First-principles data

## beta-Si3N4 (space group P63/m), neutral Si vacancy, 42-atom cell
PBE results
remark: doubtful: the moment doesn't fit the electron count, so bands are partly filled on this k-mesh
net spin magnetization integrated over the cell: 3.846 Bohr magnetons
maximum site-projected spin moment: 0.697 Bohr magnetons

## Mg₄AsBr₃Cl₂ (space group P6̄2m, no. 189), copper-on-magnesium substitution (next to 2 As and 3 Br), with 6.25% copper
PBEsol results
remark: doubtful
net spin magnetization integrated over the cell: 1.001 Bohr magnetons